Simulation summary

- GaInN5Sc3 (space group Imm2): MACE-MPA-0 (machine-learned potential) (remark: without LO-TO splitting) highest Γ-point phonon frequency 598 cm⁻¹
- GaAlAsSb (space group Pmc21): PET-OMat-S (machine-learned potential) (remark: without LO-TO splitting) highest Γ-point phonon frequency 336 cm⁻¹
- B12Ta (space group Fm-3m): PET-OMat-S (machine-learned potential) (remark: without LO-TO splitting) highest Γ-point phonon frequency 1156 cm⁻¹
- AlNiPtRu (space group F-43m): r2SCAN meta-GGA (remark: without LO-TO splitting) highest Γ-point phonon frequency 267 cm⁻¹
- CsAlTe2 (space group Ama2): PET-OMAD-S (machine-learned potential) (remark: without LO-TO splitting) highest Γ-point phonon frequency 358 cm⁻¹
- Cu4MoRh (space group F-43m): SevenNet-l3i5 (machine-learned potential) (remark: without LO-TO splitting) highest Γ-point phonon frequency 420 cm⁻¹
- Ge3Ni2Sc2 (space group Cmcm): DFT (PBEsol) (remark: without LO-TO splitting) highest Γ-point phonon frequency 301 cm⁻¹
- Pb3S4Te2Zn3 (space group P3m1): PET-OMat-S (machine-learned potential) (remark: without LO-TO splitting) highest Γ-point phonon frequency 286 cm⁻¹
- Sc5Au3 (space group P4/mmm): HSE06 hybrid DFT (remark: without LO-TO splitting) highest Γ-point phonon frequency 233 cm⁻¹
- MgPSbSn (space group I212121): PET-OMat-S (machine-learned potential) (remark: without LO-TO splitting) highest Γ-point phonon frequency 309 cm⁻¹
- KMg2Pb2Rb3 (space group Pm): PET-OMAD-S (machine-learned potential) (remark: without LO-TO splitting) highest Γ-point phonon frequency 278 cm⁻¹
- CrP4V3 (space group Pm): PET-OMat-S (machine-learned potential) (remark: without LO-TO splitting) highest Γ-point phonon frequency 439 cm⁻¹
- BaH5RhSr (space group Imm2): DFT (PBEsol) (remark: without LO-TO splitting) highest Γ-point phonon frequency 1734 cm⁻¹
- C8H10ClN3O (space group P-1): r2SCAN+D3(BJ) (remark: without LO-TO splitting) highest Γ-point phonon frequency 3598 cm⁻¹
- C7H13Cl2N (space group P212121), at 2 GPa: r2SCAN+D3(BJ) (remark: without LO-TO splitting) highest Γ-point phonon frequency 3161 cm⁻¹
- C14H8S6 (space group P21/c), at 3 GPa: HSE06+D3(BJ) (remark: doubtful: the cell isn't fully relaxed; without LO-TO splitting) highest Γ-point phonon frequency 3330 cm⁻¹